Simulation summary

Within r²SCAN, GeMg3O4 (R-3m) (remark: doubtful) is found to have a directionally averaged hole effective mass (harmonic mean) of 4.004 m_0. CsNa2AsSe4 (I-42m) was studied in GGA-PBEsol, where its lowest zone-center optical phonon frequency (negative if imaginary) equals 26.14 cm⁻¹. Cr3Au5 (Cmmm) (+3% biaxial strain in the (001) plane) was studied in PBEsol+DMFT (remark: not the ground state), where its highest long-lived on-site d-electron moment in the paramagnetic (PM) phase equals 4.464 μ_B and its instantaneous d-shell moment (maximum over sites) equals 4.530 μ_B. Ba2CdSeO6 (Fm-3m) was studied in r²SCAN, where its lowest zone-center optical phonon frequency (negative if imaginary) equals 72.78 cm⁻¹.